DFT results

compound, space group, system, theory, result
tetragonal MgPd3Au12, P4/mmm, "neutral magnesium on the gold site (site 4 of 5), 32-atom cell, from the pure elements", MACE-MPA-0 (machine-learned potential), formation energy -1.24 eV
triclinic Ag3As2O8, P-1, -, DFT (LDA), density of states within about 0.4 eV of the Fermi level 0.339 states/eV per atom